Computed values

Task: estimate the r²SCAN, with independent particles result for Ti₄N₅ [I4/m].
Answer: film's extinction coefficient k at 365 nm 1.76 and film's refractive index n at 365 nm 2.94

Q: What does r²SCAN give for BeGeN2 [Pna21]?
A: The lattice thermal conductivity in its best direction at 300 K by the Boltzmann equation in r2SCAN is 68.83 W/(m K).